PBE gives the (100) surface of ZnAuGe2 in Pmn21 (6.0 Å film) an average DOS within approximately ±0.2 eV of the Fermi level of 0.345 states/eV per atom. HSEsol predicts that trigonal Ga2AlP3 in P3m1, no. 156 has a theoretical max. energy gap near E_F of 2.175 eV and a theoretical energy separation between the highest filled and lowest empty states of 2.175 eV. LDA gives monoclinic ordered Ge0.9Si0.1 in Cm, no. 8 a theoretical energy separation between the highest filled and lowest empty states of 0.197 eV. SevenNet-0 (machine-learned potential) gives a neutral Br vacancy defect in hexagonal ScV2N2Br in P-6m2, no. 187 (24 atoms per supercell, pure elements as reference) a defect formation enthalpy ΔH_f of -0.98 eV.